amorphous indium-gallium oxide (1:5 In:Ga), Ga atom (bonded to 4 O; 3.56 Å from the defect) at interstitial H (charge -1; as H on metal; nearest metals Ga at 1.9 Å, In at 1.9 Å, Ga at 3.0 Å, Ga at 3.2 Å and Ga at 3.5 Å) / HSE06 on r2SCAN geometries (remark: such values missed their lab check; a learned potential made the glass; usually not the lowest form at this charge) / C_Q (e²qQ/h) of ⁷¹Ga: 21.1 MHz
amorphous Ga-Zn oxide (Ga:Zn = 2:1), Ga atom (bonded to 4 O at 1.80 to 1.88 Å), defect-free, quenched sample 3 / LAK on r2SCAN geometries (remark: such values missed their lab check; a learned potential made the glass) / C_Q (e²qQ/h) of ⁷¹Ga: -17.3 MHz
amorphous gallium-zinc oxide (5:1 Ga:Zn), Ga atom (bonded to 4 O; 3.79 Å from the defect) at interstitial H (charge -1; as H on metal; nearest metals Ga at 1.5 Å, Ga at 2.4 Å, Ga at 2.6 Å, Ga at 3.0 Å and Ga at 3.1 Å) / LAK on r2SCAN geometries (remark: such values missed their lab check; a learned potential made the glass; usually not the lowest form at this charge) / C_Q (e²qQ/h) of ⁷¹Ga: 26.0 MHz
amorphous Ga2O3, Ga atom (bonded to 5 O; 2.64 Å from the defect) (the lower in coupling of 2 such) at an O vacancy holding two H (charge +2; as one H on metal and a hydroxyl; the missing O was bonded to 3 Ga; nearest metals Ga at 1.7 Å, Ga at 2.1 Å, Ga at 2.9 Å, Ga at 3.3 Å and Ga at 3.4 Å) / r2SCAN (remark: such values missed their lab check; a learned potential made the glass) / C_Q (e²qQ/h) of ⁷¹Ga: -23.8 MHz / asymmetry ηQ of the quadrupole coupling tensor: 0.09
amorphous mixed oxide of indium, gallium and zinc in the atomic proportions 1:4:1, Ga atom (bonded to 4 O; 3.21 Å from the defect) at interstitial H (charge -1; as H on metal; nearest metals In at 1.8 Å, In at 3.0 Å, Ga at 3.1 Å, Ga at 3.2 Å and Ga at 3.2 Å) / r2SCAN (remark: such values missed their lab check; a learned potential made the glass; usually not the lowest form at this charge; includes a lasting rearrangement of the glass) / C_Q (e²qQ/h) of ⁷¹Ga: 27.7 MHz / asymmetry ηQ of the quadrupole coupling tensor: 0.48
amorphous indium-gallium oxide (1:2 In:Ga), Ga atom (bonded to 4 O; to 5 O without the defect; 3.21 Å from the defect) at interstitial H (charge -1; as H on metal; nearest metals Ga at 1.7 Å, In at 1.9 Å, Ga at 3.1 Å, Ga at 3.2 Å and In at 3.2 Å) / LAK on r2SCAN geometries (remark: such values missed their lab check; a learned potential made the glass; usually not the lowest form at this charge; includes a lasting rearrangement of the glass) / C_Q (e²qQ/h) of ⁷¹Ga: -13.1 MHz